First-principles data

r²SCAN gives La3Y2Pd2 in C2/m an elastic constant (C11) of 52.8 GPa, an elastic constant (C12) of 33.0 GPa, an elastic constant (C13) of 25.9 GPa, an elastic constant (C22) of 83.5 GPa, an elastic constant (C23) of 34.6 GPa and an elastic constant (C33) of 60.2 GPa.
r²SCAN predicts that monoclinic Sc4AsSe2S in P2/m has an elastic constant (C44) of 72.5 GPa, an elastic constant (C55) of 72.5 GPa, an elastic constant (C66) of 55.7 GPa, an elastic constant (C15) of -22.6 GPa, an elastic constant (C25) of 22.9 GPa and an elastic constant (C35) of 0.1 GPa.
r²SCAN gives tetragonal Mg3Ca5 in P4/mmm an elastic constant (C11) of 35.3 GPa, an elastic constant (C12) of 15.5 GPa, an elastic constant (C13) of 20.3 GPa, an elastic constant (C33) of 29.2 GPa, an elastic constant (C44) of 24.4 GPa and an elastic constant (C66) of 21.7 GPa.
r²SCAN gives triclinic AlGa12Zn3 in P-1 an elastic constant (C11) of 130 GPa, an elastic constant (C12) of 47.7 GPa, an elastic constant (C13) of 52.6 GPa, an elastic constant (C22) of 80.6 GPa, an elastic constant (C23) of 54.1 GPa and an elastic constant (C33) of 72.9 GPa.
r²SCAN gives ThGa in Pnma an elastic constant (C44) of 38.9 GPa, an elastic constant (C55) of 41.1 GPa and an elastic constant (C66) of 71.4 GPa.
r²SCAN gives monoclinic RuCa2Si2 in C2/m an elastic constant (C44) of 54.0 GPa, an elastic constant (C55) of 40.9 GPa, an elastic constant (C66) of 54.8 GPa, an elastic constant (C15) of -14.4 GPa, an elastic constant (C25) of 4.5 GPa and an elastic constant (C35) of -5.1 GPa.
r²SCAN predicts that tetragonal Sc4La2Si3O2 in I4/mmm has an elastic constant (C11) of 185 GPa, an elastic constant (C12) of 82.1 GPa, an elastic constant (C13) of 36.7 GPa, an elastic constant (C33) of 151 GPa, an elastic constant (C44) of 50.6 GPa and an elastic constant (C66) of 98.0 GPa.
r²SCAN predicts that tetragonal Al4InZn3Ba2 in P-4m2 has an elastic constant (C11) of 99.5 GPa, an elastic constant (C12) of 14.8 GPa, an elastic constant (C13) of 39.3 GPa, an elastic constant (C33) of 82.8 GPa, an elastic constant (C44) of 48.0 GPa and an elastic constant (C66) of 32.3 GPa.
r²SCAN gives hexagonal Mn6TiSi6 in P6/mmm an elastic constant (C11) of 351 GPa, an elastic constant (C12) of 80.1 GPa, an elastic constant (C13) of 71.1 GPa, an elastic constant (C33) of 406 GPa and an elastic constant (C44) of 114 GPa.
r2SCAN+rVV10 predicts that monoclinic Ga2Se5 in C2/m has an elastic constant (C46) of -1.3 GPa.
r²SCAN predicts that Cr4RuIr in F-43m has an elastic constant (C11) of 460 GPa, an elastic constant (C12) of 221 GPa and an elastic constant (C44) of 171 GPa.
r²SCAN gives hexagonal Zr3Hf in P6_3/mmc an elastic constant (C11) of 164 GPa, an elastic constant (C12) of 65.2 GPa, an elastic constant (C13) of 63.6 GPa, an elastic constant (C33) of 178 GPa and an elastic constant (C44) of 40.7 GPa.
r2SCAN+rVV10 predicts that triclinic C22H24N4NiO8 in P-1 has an elastic constant (C45) of -5.4 GPa, an elastic constant (C46) of -4.0 GPa and an elastic constant (C56) of 0.3 GPa.
r2SCAN+rVV10 predicts that AgCu2Cl6 in P-1 has an elastic constant (C11) of 38.1 GPa, an elastic constant (C12) of 14.8 GPa, an elastic constant (C13) of 12.4 GPa, an elastic constant (C22) of 40.0 GPa, an elastic constant (C23) of 18.1 GPa and an elastic constant (C33) of 51.5 GPa.
r²SCAN gives monoclinic Al4CaO7 in C2/c an elastic constant (C44) of 64.1 GPa, an elastic constant (C55) of 56.8 GPa, an elastic constant (C66) of 37.9 GPa, an elastic constant (C15) of 16.1 GPa, an elastic constant (C25) of 5.2 GPa and an elastic constant (C35) of -9.4 GPa.
r²SCAN predicts that monoclinic Nb8Cu2O21 in C2/m has an elastic constant (C44) of 65.6 GPa, an elastic constant (C55) of 75.0 GPa, an elastic constant (C66) of 83.8 GPa, an elastic constant (C15) of -1.3 GPa, an elastic constant (C25) of -2.9 GPa and an elastic constant (C35) of -6.4 GPa.
r2SCAN+rVV10 gives rhombohedral Ti2AsSe2 in R-3m an elastic constant (C11) of 146 GPa, an elastic constant (C12) of 38.1 GPa, an elastic constant (C13) of 20.4 GPa, an elastic constant (C33) of 59.1 GPa, an elastic constant (C44) of 17.7 GPa and an elastic constant (C14) of -6.2 GPa.
r2SCAN+rVV10 predicts that monoclinic In2Se5 in Cc has an elastic constant (C44) of 7.3 GPa, an elastic constant (C55) of 6.9 GPa, an elastic constant (C66) of 10.5 GPa, an elastic constant (C15) of 0.4 GPa, an elastic constant (C25) of 1.4 GPa and an elastic constant (C35) of 2.3 GPa.
r²SCAN predicts that monoclinic Sn3In2Sr2 in C2/m has an elastic constant (C44) of 20.7 GPa, an elastic constant (C55) of 18.1 GPa, an elastic constant (C66) of 27.9 GPa, an elastic constant (C15) of -2.6 GPa, an elastic constant (C25) of -2.0 GPa and an elastic constant (C35) of -0.1 GPa.
r²SCAN predicts that Pd4Pt2Sn in C2/m has an elastic constant (C44) of 64.4 GPa, an elastic constant (C55) of 44.7 GPa, an elastic constant (C66) of 83.4 GPa, an elastic constant (C15) of -25.5 GPa, an elastic constant (C25) of 5.9 GPa and an elastic constant (C35) of 22.4 GPa.
r2SCAN+U predicts that NiFe2V3(PO4)6 in P1 has an elastic constant (C24) of -10.3 GPa, an elastic constant (C25) of 0.7 GPa, an elastic constant (C26) of -23.3 GPa, an elastic constant (C34) of -14.4 GPa, an elastic constant (C35) of -20.1 GPa and an elastic constant (C36) of -1.5 GPa.
r²SCAN gives monoclinic Ba5Si in C2/m an elastic constant (C11) of 19.2 GPa, an elastic constant (C12) of 5.7 GPa, an elastic constant (C13) of 4.3 GPa, an elastic constant (C22) of 33.3 GPa, an elastic constant (C23) of 5.4 GPa and an elastic constant (C33) of 14.4 GPa.
r²SCAN gives La4Ni3RuSi4 in P-4m2 an elastic constant (C11) of 134 GPa, an elastic constant (C12) of 26.1 GPa, an elastic constant (C13) of 39.5 GPa, an elastic constant (C33) of 51.2 GPa, an elastic constant (C44) of 20.4 GPa and an elastic constant (C66) of 49.5 GPa.
r²SCAN gives monoclinic Y6Si2C in P2_1/c an elastic constant (C44) of 59.9 GPa, an elastic constant (C55) of 41.3 GPa, an elastic constant (C66) of 41.6 GPa, an elastic constant (C15) of -3.3 GPa, an elastic constant (C25) of 1.9 GPa and an elastic constant (C35) of -2.1 GPa.
r²SCAN predicts that rhombohedral RhMg3Ca2 in R-3m has an elastic constant (C11) of 74.8 GPa, an elastic constant (C12) of 30.0 GPa, an elastic constant (C13) of 29.6 GPa, an elastic constant (C33) of 85.2 GPa, an elastic constant (C44) of 27.8 GPa and an elastic constant (C14) of 6.2 GPa.
r²SCAN gives monoclinic ZrNi2Sr2S5 in C2/m an elastic constant (C44) of 30.3 GPa, an elastic constant (C55) of 29.6 GPa, an elastic constant (C66) of 49.1 GPa, an elastic constant (C15) of -0.3 GPa, an elastic constant (C25) of -4.2 GPa and an elastic constant (C35) of -6.8 GPa.
r2SCAN+rVV10 gives monoclinic Bi2Ba5O2 in C2/m an elastic constant (C44) of 27.2 GPa, an elastic constant (C55) of 17.2 GPa, an elastic constant (C66) of 6.8 GPa, an elastic constant (C15) of 5.6 GPa, an elastic constant (C25) of 3.5 GPa and an elastic constant (C35) of -3.0 GPa.
r²SCAN gives orthorhombic Mo2C an elastic constant (C11) of 481 GPa, an elastic constant (C12) of 224 GPa, an elastic constant (C13) of 239 GPa, an elastic constant (C22) of 507 GPa, an elastic constant (C23) of 176 GPa and an elastic constant (C33) of 509 GPa.
r²SCAN predicts that CoRuIr3 in C2/m has an elastic constant (C44) of 163 GPa, an elastic constant (C55) of 167 GPa, an elastic constant (C66) of 141 GPa, an elastic constant (C15) of 43.5 GPa, an elastic constant (C25) of 1.4 GPa and an elastic constant (C35) of -22.1 GPa.
r²SCAN predicts that monoclinic Zn2CoY2 in C2/m has an elastic constant (C44) of 49.9 GPa, an elastic constant (C55) of 36.5 GPa, an elastic constant (C66) of 15.2 GPa, an elastic constant (C15) of -0.7 GPa, an elastic constant (C25) of 1.2 GPa and an elastic constant (C35) of -4.6 GPa.
r²SCAN predicts that orthorhombic Ga4Sc3 in Immm has an elastic constant (C11) of 84.9 GPa, an elastic constant (C12) of 68.9 GPa, an elastic constant (C13) of 59.1 GPa, an elastic constant (C22) of 185 GPa, an elastic constant (C23) of 37.8 GPa and an elastic constant (C33) of 191 GPa.
r²SCAN gives Ag2Mg2AsO6 in C2/m an elastic constant (C11) of 218 GPa, an elastic constant (C12) of 62.3 GPa, an elastic constant (C13) of 39.8 GPa, an elastic constant (C22) of 210 GPa, an elastic constant (C23) of 34.4 GPa and an elastic constant (C33) of 252 GPa.